Calculated properties

According to r²SCAN, the VMoW2O8(010) surface (space group #35) (slab thickness = 3.4 Å) (remark: doubtful) has a work function of 5.6 eV.